1. Ba2Cu3AgO4 (space group C2/m, monoclinic): r2SCAN+rVV10 (remark: doubtful: it includes the strain energy of another functional's geometry) ΔH_f -1.5 eV/atom
2. La3Y2ScTe6 (space group P-1, triclinic), S_Te (next to 3 La, 1 Sc and 2 Y), site fraction 1/18: DFT-LDA density of electronic states g(E) within roughly 0.4 eV on either side of the Fermi level 0.604 states/eV per atom
3. (10-10) lead(II) selenide surface (space group P6_3/mmc, hexagonal), 14.6-Å-thick slab: DFT-LDA CBM depth below vacuum 4.7 eV [lab value: PbSe (Fm-3m): electron affinity = 4.2 eV]
4. Na3LiWO5 (space group P-1): DFT (PBEsol) mean atomic volume 11 Å³ per atom